Simulation summary

r²SCAN gives Cd₄S₂SeTe [#115] a frequency of the lowest Γ-point optical mode (negative values denote imaginary frequencies) of 32.97 cm^-1, a mean κ_lat (T = 300 K) of 4.869 W/m·K, a κ_L (⊥ c, 300 K) of 5.351 W/m·K, a κ_L along the c axis at 300 K of 3.905 W/m·K and an orientation-averaged phonon thermal conductivity at 300 K for isotopically pure material of 4.952 W/m·K.